DFT results

[r2SCAN+rVV10] A15 V3Pt in Pm-3n, Cr substituting for Pt, 1 in 8: density of states within about 0.4 eV of the Fermi energy = 1.008 states/eV per atom
[HISS] CsCl-type iron monoaluminide, Sb_Al defect, 1-in-16 replacement (remark: doubtful: the cell isn't fully relaxed): density of states within about 0.4 eV of the Fermi energy = 0.324 states/eV per atom, electron spin polarization in an energy window around EF = -47.94 %, total spin moment per cell = 39.02 μB, largest atomic spin magnetic moment = 2.784 μB
[WC] Mn3Au4 in I4/mmm (remark: not the ground state): density of states within about 0.4 eV of the Fermi energy = 0.583 states/eV per atom, electron spin polarization in an energy window around EF = -37.56 %, largest atomic spin magnetic moment = 3.716 μB
[GGA-PBEsol] Au₅Cu₂InSn₈ in P1̄, no. 2, Zn_Cu defect, 1-in-4 replacement: density of states within about 0.4 eV of the Fermi energy = 0.379 states/eV per atom